| Crystal | System | Theory | Remark | Result |
|---|---|---|---|---|
| one H2 molecule on freestanding N-doped porous graphene (pore of one missing six-atom ring, 6 substitutional N atoms at the rim) | - | rev-vdW-DF2 on r2SCAN+rVV10 geometries | r2SCAN+rVV10 missed its lab check on the few such cases measured; the molecule can also react with the sheet; partly strain, at r2SCAN+rVV10's lattice constant | ΔE (free gas → permeation TS) 0.145 eV; energy difference between the permeation transition state and the physisorbed state 0.238 eV |
| one CO2 molecule on free-standing monolayer h-BN with a ten-atom hole (two fused rings) whose 8 rim atoms each carry one H | the relaxed defect's two sides differ, and one is called the upper | r2SCAN+rVV10 | r2SCAN+rVV10 missed its lab check on the few such cases measured | ΔE (free gas → permeation TS) 0.024 eV; adsorption energy (in its physisorption well on the upper side, negative if bound) -0.228 eV; barrier to pass through the sheet from its physisorption well on the upper side 0.252 eV |